Simulation summary

| formula | case | functional | remark | harmonic vibrational frequency (intensity-weighted average) [cm^-1] |
|---|---|---|---|---|
| OH-terminated α-cristobalite SiO2(101) with 4.9 single Si-OH groups per nm² | band of the Si-O stretch of OH bonded to Si (mixed with the motion of the slab's own bonds; the higher in wavenumber of 2 such; 3 modes per cell) at the reacting site after the step O-MoCl4* + BEt3 → O-MoEtCl3* + BEt2Cl (earlier: MoCl5 binds at O-H and loses Cl as HCl), 1.6 nm² per periodic cell | rev-vdW-DF2 | such values missed their lab check in r2SCAN+rVV10; the product may have lower forms | 938 |